DFT results

formula; space group; case; method; strain energy [meV per atom]; σ_uniaxial (tensile > 0) [GPa]
zincblende cadmium monosulfide; -; +1% uniaxial strain along [001], other dimensions held; LAK; 0.343; 0.686
dibarium germanate; I4/mmm; +2% uniaxial strain along [001]; LDA; 2.460; 2.914